Calculated properties

Formula, Symmetry, Case, Theory, Remark, Formation energy [eV]
NbMoO4, I-4m2, "neutral Nb-on-Mo antisite, 30-atom cell, from the pure elements", SOGGA11, doubtful: it includes the strain energy of another functional's geometry, -2.5